Simulation summary

Compound & Case & Functional & Remark & C_Q (e²qQ/h) of ⁷¹Ga [MHz] & EFG tensor asymmetry \\
\hline
non-crystalline InGaZnO$_4$ & Ga atom (bonded to 4 O; 3.96 Å from the defect) at an O vacancy holding one H (charge -1; as H on metal; the missing O was bonded to 1 In and 3 Zn; nearest metals Zn at 1.7 Å, Zn at 1.9 Å, Zn at 2.6 Å, In at 3.1 Å and Ga at 3.3 Å) & DFT-r2SCAN & such values missed their lab check; a learned potential made the glass; metals trap two of the electrons, and in HSE06 such forms are almost never as stable as charge +1 & -19.6 & 0.87 \\